Computed values

K6Ge2O7 (P2_1/c) was studied in DFT (r2SCAN), where its distance to the convex hull equals 0.0 meV atom⁻¹, its cohesive energy E_c equals 4.06 eV/atom and its volumetric mass density equals 2.99 g cm⁻³.
PbFCl-type NdOCl was studied in DFT (r2SCAN), where its highest polar LO phonon frequency equals 552 cm⁻¹.